Calculations on Rb3KAu2Sb2 (Pm) with r2SCAN+rVV10 yield an energy spacing of the two uppermost valence bands of 0.49 eV.